DFT results

La4CSb2 (space group I4/mmm) was studied in r2SCAN+rVV10, where its states at Fermi level with spin-orbit coupling equals 0.81 per eV per atom.
Within r2SCAN, RhPt7B3 (space group Cm, No. 8) is found to have a states at Fermi level with spin-orbit coupling of 0.47 per eV per atom and a cohesive energy with spin-orbit coupling of 5.66 eV/atom.
Within r2SCAN, Hf2Au2In (space group P42/mnm, No. 136) is found to have a states at Fermi level with spin-orbit coupling of 0.38 per eV per atom.
NiPdCuSn (space group F-43m, No. 216) was studied in r2SCAN, where its states at Fermi level with spin-orbit coupling equals 0.45 per eV per atom.
TaNbRhPt (space group Pmmm, No. 47) was studied in r2SCAN, where its states at Fermi level with spin-orbit coupling equals 0.64 per eV per atom and its cohesive energy with spin-orbit coupling equals 6.69 eV/atom.
Tl6TaCl12 (space group R-3, No. 148) was studied in r2SCAN+rVV10, where its states at Fermi level with spin-orbit coupling equals 0.59 per eV per atom.
Within r2SCAN, W3B2 (space group Immm) is found to have a states at Fermi level with spin-orbit coupling of 0.34 per eV per atom and a cohesive energy with spin-orbit coupling of 7.23 eV/atom.
Within r2SCAN, ZnPd2AuO6 (space group Cmmm, No. 65) is found to have a states at Fermi level with spin-orbit coupling of 0.13 per eV per atom.
Cu4AuSi (space group Imma, No. 74) was studied in r2SCAN, where its states at Fermi level with spin-orbit coupling equals 0.30 per eV per atom.
Within r2SCAN, Mg14GaSb (space group P-6m2, No. 187) is found to have a states at Fermi level with spin-orbit coupling of 0.35 per eV per atom.
PdCu2Au (space group Fm-3m, No. 225) was studied in r2SCAN, where its states at Fermi level with spin-orbit coupling equals 0.28 per eV per atom.
Ta3Nb3Sn2 (space group R32) was studied in r2SCAN, where its states at Fermi level with spin-orbit coupling equals 1.42 per eV per atom.
Within r2SCAN, GaSnS2 (space group I4/mcm, No. 140) is found to have a states at Fermi level with spin-orbit coupling of 0.27 per eV per atom.
Within r2SCAN, Ca2PdPt4Sb3 (space group P-4m2) is found to have a states at Fermi level with spin-orbit coupling of 0.48 per eV per atom.
Within r2SCAN, Ta4ZnSiC2 (space group P-6m2) is found to have a states at Fermi level with spin-orbit coupling of 0.32 per eV per atom and a cohesive energy with spin-orbit coupling of 6.92 eV/atom.
Within r2SCAN, Sr3Au2In3 (space group Cmcm, No. 63) is found to have a states at Fermi level with spin-orbit coupling of 0.64 per eV per atom.